A vacancy of O next to a vacancy of Zr in monoclinic ZrO2 (space group P21/c) (charge -1, spin 1/2, on the O site with 3 Zr at a mean 2.09 Å, about C1 symmetry) was studied in PBEsol on HSE06 geometries (remark: this charge is never the stable one), where its total net spin on oxygen atoms equals 1.03 electrons and its total net spin on zirconium atoms equals -0.03 electrons. Within HSE, the point defect P_O in wurtzite zinc monoxide (space group P6_3mc) (spin-1/2 center with charge 0 and roughly C1 symmetry) is found to have a total net spin on oxygen atoms of 0.25 electrons, a total net spin on phosphorus atoms of 0.55 electrons and a total net spin on zinc atoms of 0.20 electrons. Within HSE, the point defect Sc_Si in low quartz (silicon(IV) oxide) (spin-1/2 center with charge 0 and roughly C1 symmetry) (remark: HSE06, which gave the structure, may spread the hole too far) is found to have a total net spin on oxygen atoms of 1.03 electrons, a total net spin on scandium atoms of -0.02 electrons and a total net spin on silicon atoms of -0.01 electrons.